DFT results

cubic palladium (Fm-3m) (in shear on (111) along [-1-12], other stresses relaxed) was studied in PBEsol, where its true shear stress (at 1.4% shear strain) equals 0.54 GPa, its true shear stress (at 3.5% shear strain) equals 1.46 GPa and its true shear stress (at 7% shear strain) equals 3.05 GPa.